Calculated properties

Q: What does MS-PBEl give for Ta2WN3 [P-6m2]?
A: The DOS near EF (about ±0.4 eV) is 0.326 states/eV per atom.

Q: What does mBEEF give for the Ru-Ni-Cu compound RuNiCu₄ [P4/mmm]?
A: The DOS near EF (about ±0.4 eV) is 0.734 states/eV per atom.

Q: What does PET-OMat-S (machine-learned potential) give for Sr replacing Ca in Ca-Ru-Zn compound CaRuZn [C2/m] (1 out of 12)?
A: The ΔE_sub is 0.6 eV.

Task: estimate the HSE06 result for F replacing O (site 2 of 6) in Hf₅ZrN₄O₆ [Cm] (doped with 8.33% fluorine) (remark: doubtful).
Answer: total magnetization of the cell 0.000 Bohr magnetons and largest local magnetic moment (spin contribution) 0.000 Bohr magnetons

Q: What does N12-SX give for the (001) face of RbKS (rubidium potassium sulfide) [Pnma] (9.4-Å-thick slab)?
A: The E_vac − E_CBM is 0.9 eV.

Q: What does AM05 give for Au substituting for Ge in A15 Nb3Ge [Pm-3n] (1 in 8)?
A: The DOS near EF (about ±0.4 eV) is 1.067 states/eV per atom.

Q: What does r2SCAN give for the (112̄0) face of Y-Pt-Zn-Al compound Y₄PtZn₂Al [R3̄m] (12.4-Å-thick slab)?
A: The mean NN distance is 2.959 angstrom, the vertical distance between the film's topmost and bottommost nuclei is 10.24 angstrom and the minimum atomic pair distance r_min is 2.779 angstrom.

Q: What does PBEsol give for a neutral C monovacancy (site 2 of 2) in Hf₆ZrC₃N₄ [C2/m] (relative to the pure elements, supercell of 42 atoms)?
A: The defect formation energy is 1.4 eV.

Q: What does BEEF-vdW give for the Zr-Co-Rh-Ni compound Zr₄Co₃Rh₃Ni₆ [Fmmm] (remark: doubtful: it includes the strain energy of another functional's geometry)?
A: The E_form is -0.4 eV/atom.

Q: What does r2SCAN give for the Cr-Fe-Al compound CrFe₄Al₆ [Immm] (remark: doubtful: it includes the strain energy of another functional's geometry)?
A: The E_mix (ref. Fe₅Al₆ and Cr₅Al₆, both Immm) is 20.86 meV atom⁻¹.

Task: estimate the PBEsol result for MgZrN₂ (magnesium zirconium nitride) [I4₁/amd].
Answer: E_form -1.5 eV/atom

Q: What does PBEsol give for a (100)-oriented SrSnS₂F surface [P4/nmm] (7.8-Å-thick slab)?
A: The E_vac − E_CBM is 4.3 eV.

Q: What does SCAN+rVV10 give for a (112̄0)-oriented SrCaNCl surface [R3m] (7.5-Å-thick slab)?
A: The ionization potential is 2.7 eV.

Q: What does PBEsol give for S replacing F in LuF₃ (lutetium fluoride) [Pm3̄m] (1 out of 24)?
A: The ΔE_sub is 5.8 eV.

Q: What does HSE06 give for YbNi₂AsP [Fmm2]?
A: The calculated band gap is 0.0 eV.

Q: What does r2SCAN give for the (001) face of BaHfS₃ (barium hafnium sulfide) [Pnma] (3.5-Å-thick slab)?
A: The E_vac − E_CBM is 4.0 eV.

Q: What does WC give for the V-Pd-Ag-Au compound V₄Pd₄AgAu₃ [C2] (remark: doubtful: it includes the strain energy of another functional's geometry)?
A: The E_form is -0.1 eV/atom.

Q: What does r2SCAN give for a (112̄0) thin film of Pd-Ag-Sn compound PdAgSn₂ (~10 Å thick, outermost Sn replaced by Ga)?
A: The DOS near EF (about ±0.2 eV) is 0.453 states/eV per atom.

Q: What does MACE-MPA-0+D3(BJ) (machine-learned potential) give for CuAgHgSiSe₂Te₂ [Aem2]?
A: The incompressibility is 49 GPa.

Task: estimate the HISS+SOC result for the La-Ag-Pb compound LaAgPb [P6₃mc].
Answer: calculated band gap 0.0 eV

Q: What does r2SCAN give for Pb substituting for Ru in RuAl2 [I4/mmm] (11.1% Pb)?
A: The calculated gap between the highest occupied and lowest unoccupied levels is 0.000 eV.

Task: estimate the r2SCAN result for a neutral Zr antisite on the Co site (site 1 of 5) in ZrCo₃Si₂ (zirconium cobalt silicide) [C2/m] (simulation box of 36 atoms).
Answer: DOS near EF (about ±0.4 eV) 0.601 states/eV per atom

Task: estimate the PBEsol result for a neutral Ga monovacancy in Zr-Ni-Ga compound ZrNi₄Ga [F4̄3m] (simulation box of 24 atoms).
Answer: DOS near EF (about ±0.4 eV) 0.822 states/eV per atom

Q: What does r²SCAN+D3(BJ) give for Ag replacing Si (site 2 of 2) in SiO₂ [Cc] (1 out of 12) (remark: doubtful: the cell isn't fully relaxed)?
A: The ΔE_sub is 13.1 eV.

Q: What does PBEsol give for a neutral O vacancy (site 1 of 4) in Ba3TaSn2O9 [P2/m] (30-atom cell, from the pure elements)?
A: The defect formation energy is 2.5 eV.

Q: What does HSE06 give for the Ru-Ir compound Ru₉Ir [P6̄m2]?
A: The elastic tensor component C44 is 208.8 GPa and the Poisson's ratio νH in the Hill approximation is 0.245.

Q: What does r²SCAN+rVV10 give for a neutral Co antisite on the Zr site in Zr-Ir-Co compound Zr₂IrCo [R3̄m] (relative to the pure elements, supercell of 32 atoms) (remark: doubtful: it includes the strain energy of another functional's geometry)?
A: The defect formation energy is 1.9 eV.

Q: What does HSE06 give for CsKMgCdSb₂ [Pmm2]?
A: The mean atomic volume is 35 Å3/atom.

Task: estimate the MACE-MPA-0 (machine-learned potential) result for Pb replacing In (3-fold site) in Ba-In compound Ba₃In₅ [P6₃/mmc] (1 out of 20).
Answer: ΔE_sub -0.2 eV

Q: What does PBEsol+DMFT give for the Co-Pt-Ni compound CoPt₅Ni₆ [Immm]?
A: The largest screened d-shell local moment in the paramagnetic phase is 1.605 Bohr magnetons, the largest instantaneous d-shell magnetic moment is 1.898 Bohr magnetons and the quasiparticle mass enhancement factor m*/mb is 2.527.

Task: estimate the PBEsol result for a neutral Sn antisite on the Au site in Co-Au-Sn compound Co₂AuSn [Pmmm] (biaxially strained by +1% in the (100) plane (tetragonal {110}), cell of 32 atoms).
Answer: DOS near EF (about ±0.4 eV) 1.058 states/eV per atom, spin polarization around the Fermi energy -32.29 %, total magnetization of the cell 6.51 Bohr magnetons and largest local magnetic moment (spin contribution) 0.539 Bohr magnetons

Task: estimate the r2SCAN result for a neutral W monovacancy in W-Mn-Fe compound WMnFe₄ [F4̄3m] (relative to the pure elements, supercell of 24 atoms).
Answer: defect formation energy 3.7 eV